Simulation summary

DFT-r2SCAN predicts that PtPdCa2Ge4 (space group Amm2) has an elastic stiffness C44 of 28.4 GPa, an elastic stiffness C55 of 15.9 GPa and an elastic stiffness C66 of 59.7 GPa. DFT-r2SCAN gives CrW3B4 (space group Imm2) an elastic stiffness C11 of 554 GPa, an elastic stiffness C12 of 192 GPa, an elastic stiffness C13 of 219 GPa, an elastic stiffness C22 of 581 GPa, an elastic stiffness C23 of 188 GPa and an elastic stiffness C33 of 599 GPa. DFT-r2SCAN gives ordered Ba0.5Sr0.25Ca0.25 (space group F-43m) an elastic stiffness C11 of 14.2 GPa, an elastic stiffness C12 of 9.6 GPa and an elastic stiffness C44 of 13.2 GPa. r2SCAN+U predicts that WMnO4 (space group C2/c) has an elastic stiffness C44 of 54.8 GPa, an elastic stiffness C55 of 66.7 GPa, an elastic stiffness C66 of -3.2 GPa, an elastic stiffness C15 of 10.8 GPa, an elastic stiffness C25 of -4.6 GPa and an elastic stiffness C35 of -4.2 GPa. DFT-r2SCAN predicts that olivine Mn2GeS4 has an elastic stiffness C11 of 91.9 GPa, an elastic stiffness C12 of 39.0 GPa, an elastic stiffness C13 of 35.6 GPa, an elastic stiffness C22 of 91.9 GPa, an elastic stiffness C23 of 35.5 GPa and an elastic stiffness C33 of 142 GPa. DFT-r2SCAN predicts that Ga3PtSc2YGe2 (space group Amm2) has an elastic stiffness C11 of 190 GPa, an elastic stiffness C12 of 67.7 GPa, an elastic stiffness C13 of 70.7 GPa, an elastic stiffness C22 of 119 GPa, an elastic stiffness C23 of 82.9 GPa and an elastic stiffness C33 of 149 GPa. DFT-r2SCAN gives Ni2Zr6N (space group C2/m) an elastic stiffness C46 of 3.6 GPa. DFT-r2SCAN gives NH4GaBP2O8(OH) (space group P21/c) an elastic stiffness C11 of 125 GPa, an elastic stiffness C12 of 26.1 GPa, an elastic stiffness C13 of 44.9 GPa, an elastic stiffness C22 of 65.6 GPa, an elastic stiffness C23 of 35.5 GPa and an elastic stiffness C33 of 155 GPa. r2SCAN+U gives CoZnAgF6 (space group Cc) an elastic stiffness C46 of 5.1 GPa. DFT-r2SCAN predicts that NiFe6Ge (space group C2/m) has an elastic stiffness C44 of 55.7 GPa, an elastic stiffness C55 of 43.3 GPa, an elastic stiffness C66 of 82.4 GPa, an elastic stiffness C15 of 49.1 GPa, an elastic stiffness C25 of -41.0 GPa and an elastic stiffness C35 of -11.8 GPa. DFT-r2SCAN gives ZnRh12B6 (space group Im-3) an elastic stiffness C11 of 334 GPa, an elastic stiffness C12 of 183 GPa and an elastic stiffness C44 of 70.0 GPa. DFT-r2SCAN predicts that AuZr2Hf (space group P4/mmm) has an elastic stiffness C11 of 193 GPa, an elastic stiffness C12 of 61.1 GPa, an elastic stiffness C13 of 101 GPa, an elastic stiffness C33 of 158 GPa, an elastic stiffness C44 of 74.5 GPa and an elastic stiffness C66 of 37.1 GPa. r2SCAN+rVV10 gives AuRhTe4 (space group P2/m) an elastic stiffness C46 of 12.0 GPa. DFT-r2SCAN gives Mg3Rh2Ag (space group Cmmm) an elastic stiffness C44 of 72.4 GPa, an elastic stiffness C55 of 69.5 GPa and an elastic stiffness C66 of 47.2 GPa. r2SCAN+rVV10 predicts that SmTe2 (space group P4/nmm) has an elastic stiffness C11 of 95.8 GPa, an elastic stiffness C12 of 61.0 GPa, an elastic stiffness C13 of 34.5 GPa, an elastic stiffness C33 of 120 GPa, an elastic stiffness C44 of 29.8 GPa and an elastic stiffness C66 of 29.4 GPa. DFT-r2SCAN gives CaMg2Ga2N4 (space group Cm) an elastic stiffness C44 of 56.1 GPa, an elastic stiffness C55 of 91.6 GPa, an elastic stiffness C66 of 62.8 GPa, an elastic stiffness C15 of 6.6 GPa, an elastic stiffness C25 of -15.0 GPa and an elastic stiffness C35 of -26.9 GPa. r2SCAN+rVV10 predicts that SnAl4Te7 (space group Pmn21) has an elastic stiffness C11 of 42.8 GPa, an elastic stiffness C12 of 14.9 GPa, an elastic stiffness C13 of 6.8 GPa, an elastic stiffness C22 of 41.2 GPa, an elastic stiffness C23 of 4.5 GPa and an elastic stiffness C33 of 56.6 GPa. DFT-r2SCAN gives NiIr3Ga4 (space group I4/mmm) an elastic stiffness C11 of 312 GPa, an elastic stiffness C12 of 174 GPa, an elastic stiffness C13 of 185 GPa, an elastic stiffness C33 of 225 GPa, an elastic stiffness C44 of 75.6 GPa and an elastic stiffness C66 of 121 GPa. r2SCAN+rVV10 gives Al2LaBa2Sb4 (space group C2/m) an elastic stiffness C46 of -2.7 GPa. DFT-r2SCAN gives Pt11Al5 (space group P2/m) an elastic stiffness C46 of -11.0 GPa. r2SCAN+rVV10 predicts that BiIn (space group Immm) has an elastic stiffness C11 of 82.0 GPa, an elastic stiffness C12 of 55.7 GPa, an elastic stiffness C13 of 13.0 GPa, an elastic stiffness C22 of 85.3 GPa, an elastic stiffness C23 of 14.9 GPa and an elastic stiffness C33 of 127 GPa. DFT-r2SCAN gives Ca2AlNbO6 (space group P21/c) an elastic stiffness C46 of 5.3 GPa. r2SCAN+U+rVV10 predicts that CrSO4·5H2O (space group P-1) has an elastic stiffness C24 of 2.9 GPa, an elastic stiffness C25 of -4.3 GPa, an elastic stiffness C26 of 1.7 GPa, an elastic stiffness C34 of 0.1 GPa, an elastic stiffness C35 of -2.7 GPa and an elastic stiffness C36 of -1.5 GPa. DFT-r2SCAN predicts that V3Sb2S6 (space group P63/mcm) has an elastic stiffness C11 of 113 GPa, an elastic stiffness C12 of 20.2 GPa, an elastic stiffness C13 of 15.5 GPa, an elastic stiffness C33 of 166 GPa and an elastic stiffness C44 of 10.8 GPa.